DFT (r2SCAN) run on N4 Y1 Zr4 (No. 12), spin-orbit: if heavy finished: phonon-limited resistivity at 300 K along the most conductive direction (r2SCAN, with any spin-orbit correction) = 40.73 micro-ohm cm, r2SCAN electrical resistivity anisotropy ratio (max/min, including any SOC correction) = 1.47, electrical resistivity due to phonon scattering at 77 K in the Ziman approximation, using r2SCAN with any correction for spin-orbit interaction = 4.42 micro-ohm cm, d ln ρ_e-ph/dT at T = 300 K (r2SCAN, SOC-corrected where applicable) = 0.426 % per K, r2SCAN Drude scattering time τ of electrons at 300 K, including any SOC correction = 6.9 fs, plasma frequency (r2SCAN, with any SOC correction) = 3.88 eV
r²SCAN with the gap of HSE06, with independent particles run on Be1 N4 Si2 Zn1 (No. 82) finished: thin-film extinction coefficient (k) at λ = 193 nm = 0.25, index of refraction of the film at 193 nm = 2.66
r²SCAN+rVV10 run on Mg5 Sb4 Sr1 (No. 164) finished: heat of formation = -0.7 eV/atom
DFT (r2SCAN) run on sodium triniobate(001) (No. 59) finished: ionization potential = 7.0 eV
DFT (r2SCAN) run on Mn1 Ni1 O6 Sc2(010) (No. 14) finished: γ_surf = 1.7 J/m2
hybrid DFT (HSE06) run on Hf1 O8 Sr6 (No. 225) finished: heat of formation = -3.0 eV/atom
HSE06 with spin-orbit coupling where it matters, at 300 K run on orthorhombic silicon phosphide (No. 36) finished: HSE06 hole DOS mass = 1.64 m_e
r²SCAN, from the optical spectrum run on Pt2Bi3Sb (P21) finished: ħω_p (Drude) = 2.86 eV
r²SCAN+rVV10 run on germanium selenide (No. 63) finished: shear modulus = 18 GPa, tensile modulus = 46 GPa
r²SCAN+rVV10 run on Bi3 Pr1 Se6 (No. 11) finished: crystallographic density D_x = 7.11 g cm⁻³, energy above the convex hull of competing phases = 5 meV per atom
hybrid DFT (HSE06) run on As1 Se2 (No. 4) finished: theoretical band gap = 1.4 eV
PBE0, of the electrons alone, at long wavelengths run on Ba1 Cu2 O2 (No. 141) finished: birefringence δ = 0.013, refractive index n = 2.159
r²SCAN+rVV10 run on Bi3 Ca3 Rh2 (No. 63) finished: magnetization M = 0.0 μB/atom
anisotropic Eliashberg theory in r²SCAN run on Nb4GaC3 (P63/mmc) finished: superconducting transition temperature from anisotropic Eliashberg theory in r2SCAN, including any correction for spin-orbit coupling = 0.6 K
a photodiode's simulation (drift-diffusion from r²SCAN+rVV10 and HSE06, with an input set by hand) run on sulvanite copper niobium selenide, wavelength: 355, thickness: 2000, diameter: 80, bias: 5, gap: HSE06, bands: semilocal, electron mobility: 22, hole mobility: 50 (remark: with an input set by hand) finished: photodiode 3 dB bandwidth = 3.02 GHz, QE at 355 nm = 100 %, bandwidth-efficiency product (BEP) = 3.02 GHz, saturation photocurrent density = 136.1 A/cm²
DFT (r2SCAN) run on Zr3As (P42/n) finished: K_0 = 124 GPa
r²SCAN+rVV10 run on zinc pyroarsenate (No. 15) finished: volume = 12 Å³ per atom
r²SCAN+rVV10 run on bct tin (No. 139) finished: ΔE_Q(¹¹⁹Sn) = 0.22 mm/s
r²SCAN+rVV10 run on BaAgIn4 (Cmcm) finished: volume = 27 Å³ per atom
DFT (r2SCAN) run on AlB2-type terbium diboride finished: phonon-limited resistivity along the most conductive direction at 300 K = 15.78 micro-ohm cm
strained cells' levels (r²SCAN, without spin-orbit coupling) run on Al2 Cu2 Se3 Te1 (No. 5) finished: deformation potential Ξ of the conduction band = 4.7 eV
DFT (r2SCAN) run on Ag1 Sn2 Te3 (No. 71) finished: shear modulus = 21 GPa, tensile modulus = 55 GPa
vdW-DF3-opt2 run on Ge3 Te4 (No. 166) finished: crystallographic density D_x = 6.31 g cm⁻³, energy above the convex hull of competing phases = 30 meV per atom, electronic DOS g(E_F) = 0.62 per eV per atom
DFT (r2SCAN) run on Al2 B1 Ir6(311) (No. 225) finished: γ_surf = 2.4 J/m2